{"formula": "a-SiO₂ surface model carrying 1.4 free OH per square nanometre", "case": "one impact of a neutral 50 eV Ar atom, incident along the normal, aimed at a point 0.1 Å from the highest Si atom, on a line that passes 1.28 Å from O at the top and 1.96 Å from H 0.1 Å above the top, slab at 0 K", "xc": "r2SCAN molecular dynamics", "remark": "the slab is thin for this impact; one trajectory, not a mean; a learned potential made the glass", "kinetic energy of the remaining atoms at the end of the simulation (370 fs) [eV]": 10.13, "potential-energy increase ΔEp in the final frame, at 370 fs [eV]": 17.74, "energy dissipated by the damping representing the surrounding solid by the end of the 370 fs run [eV]": 19.48}